First-principles data

r²SCAN+rVV10 run on C12H6Br4 (space group C2/c) finished: elastic constant (C46) = 1.2 GPa
r2SCAN run on CsMo₂Na₃O₂₀U₄ (space group P1̄, #2) finished: elastic constant (C11) = 39.5 GPa, elastic constant (C12) = 18.4 GPa, elastic constant (C13) = 24.9 GPa, elastic constant (C22) = 121 GPa, elastic constant (C23) = 47.8 GPa, elastic constant (C33) = 105 GPa
r2SCAN run on F₁₉Mg₆Sr₄ (space group I23, #197) finished: elastic constant (C11) = 105 GPa, elastic constant (C12) = 25.5 GPa, elastic constant (C44) = 26.1 GPa
r²SCAN+rVV10 run on C₂₁H₁₉P (space group P1, #1) finished: elastic constant (C44) = 6.1 GPa, elastic constant (C55) = 5.1 GPa, elastic constant (C66) = 4.6 GPa, elastic constant (C14) = -0.5 GPa, elastic constant (C15) = 0.1 GPa, elastic constant (C16) = 0.5 GPa